compound  space group  system  functional  electronic density of states near the Fermi level (within about 0.4 eV) [states/eV per atom]
Ta2PdS6  C2/m  vanadium on the tantalum site, 25% V doping  optB88-vdW  0.176
ZrPdZn11  P-1  neutral palladium-on-zinc antisite (Pd_Zn) (next to 1 Pd, 9 Zn and 2 Zr), 26 atoms per supercell  HSEsol  0.283